baddeleyite (ZrO2), Co_Zr center, charge +2, spin 5/2, about C1 symmetry, nucleus: Zr with 7 O at 2.02 to 2.28 Å, 3.93 Å from the atom with the most spin by r²SCAN on HSE06 geometries (remark: hardly checked against measurements for such a metal; a lower, rearranged state exists; the ground state is unsure; the isotropic part lacks core polarization; in a test radical the isotropic part was over 25% off the all-electron value) -> Zr-91 spin-dipolar hyperfine constant A_dip (A∥ = A_iso + 2A_dip) -0.15 MHz